Calculated properties

| Formula | System | Theory | Remark | Result |
|---|---|---|---|---|
| reaction AlI* → Al* + I* on Al/Co-terminated CoAl(110) precovered with 6.6 O per nm² | lateral cell area: 0.91 nm² | harmonic transition-state theory on r2SCAN+rVV10//rev-vdW-DF2 | the same calculation in rev-vdW-DF2 missed its lab check on clean surfaces' barriers; the energy of spin polarization is rev-vdW-DF2's; any barrier to entering the layer is left out; the slab's lower magnetic state isn't used | log10 γ (reaction probability per gas-phase collision with the surface, no blocking by the layer, 300 °C) 0.0 |
| tetragonal P4mm PbTiO$_{3}$(001) slab between two Co-terminated CoAl(001) contacts held at the same potential | 16 cation-plane slab terminated by TiO$_{2}$ at the bottom and PbO at the top, CoAl electrodes (CsCl structure type) strained in-plane to the film, abrupt interfaces, single-domain polarization | r2SCAN+rVV10 | not checked against measurements; carriers spilled into the film in r2SCAN+rVV10, so barriers and fields reflect a pinned band edge, not the interface; sensitive to spin; such voltages were far off in lab checks, mostly with the wrong sign | top-minus-bottom electron barrier asymmetry at D = 0, expressed as a voltage -0.10 V |
| missing silicon atom with added H near the interface of amorphous SiO$_{2}$ on amorphous InGaZnO$_{4}$ | 1.8 Å from interface 1 on the amorphous SiO$_{2}$ side | HISS | one site in one model; a metastable level in HSE06; the passivant doesn't stay bonded at the defect; includes a wider rearrangement of the stack; its depth differs with its charge; a broken-symmetry spin state; the same calculation in HSE06 missed its lab check | (+3/+2) charge transition level above the a-InGaZnO$_{4}$ VBM 1.17 eV |
| amorphous InGaO_x (In/Ga = 1/2) | O atom (of a hydroxyl; neighbours Ga at 1.90 Å (which has 4 O), Ga at 2.15 Å (6 O), In at 2.59 Å (5 O); H at 0.986 Å; 0.99 Å from the defect) at interstitial H (charge +1; as a hydroxyl; nearest metals Ga at 2.3 Å, Ga at 2.7 Å, In at 2.7 Å, Ga at 2.8 Å and Ga at 2.9 Å) | r2SCAN ΔSCF | a learned potential made the glass; includes a lasting rearrangement of the glass; without the cell's charged background, about 0.2 eV higher per unit of positive charge | ΔBE(O 1s) relative to the O mean in the defect-free film 1.20 eV |